DFT results

With RPBE//r2SCAN+rVV10, we obtain for a neutral S atom on N's site in H-covered GaN(000-1) (H on three top atoms in four, 1.05 nm² cell) (remark: r2SCAN+rVV10 missed its lab check; includes a rearrangement of the surface; its electronic state is in doubt; other bonds change too; the polar slab has an unscreened field) a covered-site surface segregation energy relative to the fifth atomic layer (negative if favorable) of -1.64 eV. With RPBE//r2SCAN+rVV10, we obtain for a neutral Ca atom on Ga's site in H-covered (0001) surface of GaN (3/4 ML H, 1.05 nm² supercell) (remark: r2SCAN+rVV10 missed its lab check; includes a rearrangement of the surface; may include the trapping of the dopant's carrier; other bonds change too; the polar slab has an unscreened field) a covered-site surface segregation energy relative to the fifth atomic layer (negative if favorable) of -1.78 eV. Calculations on a neutral Sc atom on Al's site in H-covered (0001) surface of AlN (3/4 ML H, 1.00 nm² supercell) with rev-vdW-DF2//r2SCAN+rVV10 (remark: r2SCAN+rVV10 missed its lab check; includes a rearrangement of the surface) yield a covered-site surface segregation energy relative to the fifth atomic layer (negative if favorable) of -1.07 eV, an energy change on moving the solute from the fifth atomic layer to a threefold top-layer site (negative if favourable) of -1.06 eV and a fifth-to-third atomic layer segregation energy ΔE_seg (negative when energetically favored) of 0.08 eV.